| Crystal | Space group | System | Theory | Remark | E_surf [J/m²] | measured |
|---|---|---|---|---|---|---|
| cubic K2SiF6 | Fm-3m | (110) surface, 5.7 Å film | PBEsol | - | 0.2 | - |
| SnHfO₄ | I4₁/amd, tetragonal | (110)-oriented surface, 9.6 Å film | PBE | - | 0.9 | - |
| hexagonal close-packed palladium | - | (0001)-oriented surface, 6.8 Å film | PBE | - | 1.3 | Pd (fcc, Fm-3m): mean surface energy 2.1 J/m² |
| Pd3CuSn4 | P-3m1 | (10-10) surface, 3.6 Å film | r²SCAN+D3(BJ)-ATM | - | 1.1 | - |
| YScAlN3 | P3m1 | (11-20) surface, 9.6 Å film | PET-MAD-S 1.6 (machine-learned potential) | - | 2.0 | - |
| LuSi2 | P6/mmm | (11-20) surface, 8.2 Å film | PET-OMat-S (machine-learned potential) | - | 0.7 | - |
| PdNiSeTe | P3m1 | (11-20) surface, 4.0 Å film | PET-OMat-S (machine-learned potential) | - | 0.3 | - |
| NiPdCoFe₃ | Amm2, orthorhombic | (010)-oriented surface, 3.7 Å film | MACE-MPA-0 (machine-learned potential) | - | 1.8 | - |
| NiCu2 | Fm-3m | (311) surface, 11.4 Å film | SevenNet-l3i5 (machine-learned potential) | - | 1.5 | - |
| Ga₂Sc₂Mg | P4/mbm, tetragonal | (100)-oriented surface, 3.6 Å film | PBEsol | - | 1.5 | - |
| MoTiN₂ | P6̄m2, hexagonal | (112̄0)-oriented surface, 5.7 Å film | MACE-MPA-0 (machine-learned potential) | - | 2.2 | - |
| D019 Ti3Sn | P63/mmc | (0001) surface, 4.7 Å film | RPBE | doubtful: it includes the strain energy of another functional's geometry | 1.4 | - |
| ordered CuIn₀.₅Al₁.₅ | Fmm2, orthorhombic | (110)-oriented surface, 4.3 Å film | PBE | doubtful: it includes the strain energy of another functional's geometry | 1.0 | - |
| TaRu2Al | P4/mmm | (110) surface, 8.8 Å film | PBEsol | doubtful: it includes the strain energy of another functional's geometry | 2.7 | - |
| Ge₂N₂O | Cmc2₁, orthorhombic | (110)-oriented surface, 19.7 Å film | r2SCAN | doubtful: it includes the strain energy of another functional's geometry | 1.5 | - |
| Al3P2As | Imm2 | (100) surface, 3.9 Å film | PBEsol | - | 0.8 | - |
| SnSi₂CGe₂ | P3m1, trigonal | (112̄0)-oriented surface, 5.6 Å film | PET-MAD-S 1.6 (machine-learned potential) | - | 1.2 | - |
| In2AlAsSb2 | P3m1 | (11-20) surface, 9.0 Å film | PBEsol | doubtful: it includes the strain energy of another functional's geometry | 0.5 | - |
| Pb5SSe2Te2 | R3m | (11-20) surface, 8.8 Å film | PBEsol | - | 0.3 | - |
| ScZnAlO4 | R3m | (11-20) surface, 4.8 Å film | rigid-ion Morse (force field) | - | 1.8 | - |
| InBP2 | P3m1 | (11-20) surface, 3.7 Å film | PBE | - | 0.0 | - |
| ordered Sc₀.₆Al₀.₄N | Immm, orthorhombic | (001)-oriented surface, 22.8 Å film | PBE | doubtful: it includes the strain energy of another functional's geometry | 2.7 | - |
| ordered Ga₀.₅Al₀.₅Sb | Cm, monoclinic | (010)-oriented surface, 5.5 Å film | PET-MAD-S 1.6 (machine-learned potential) | - | 0.3 | - |
| Ag₃Au | P6₃/mmc, hexagonal | (0001)-oriented surface, 4.7 Å film | LDA | doubtful: it includes the strain energy of another functional's geometry | 1.1 | - |
| ordered Zr₀.₅Ti₀.₅Si₂ | F222, orthorhombic | (110)-oriented surface, 8.6 Å film | PBE | - | 2.0 | - |
| AuCoSb₄ | P2/m, monoclinic | (110)-oriented surface, 12.7 Å film | PBEsol | - | 0.7 | - |
| In2GaP3 | Imm2 | (100) surface, 4.0 Å film | LDA | - | 0.7 | - |
| TaNbN2 | P-6m2 | (11-20) surface, 4.4 Å film | LDA | - | 3.6 | - |
| ZrRuN2 | R-3m | (11-20) surface, 6.6 Å film | MACE-MPA-0 (machine-learned potential) | - | 1.5 | - |
| TlCsP₂S₆ | Imm2, orthorhombic | (100)-oriented surface, 14.2 Å film | MACE-MPA-0 (machine-learned potential) | - | 0.1 | - |
| ordered Sc₀.₅Ga₀.₅N | P3m1, trigonal | (112̄0)-oriented surface, 8.5 Å film | SCAN | doubtful: it includes the strain energy of another functional's geometry | 1.5 | - |
| RhGe | Pnma | (001) surface, 13.0 Å film | vdW-DF-cx | doubtful: it includes the strain energy of another functional's geometry | 1.9 | - |